Calculated properties

Pb8Se3S3 [C2/m]
functional: DFT (LDA)
remark: doubtful: it includes the strain energy of another functional's geometry
energy of mixing from Pb4S3 and Pb4Se3 in the R-3m structure: 1.579 meV/atom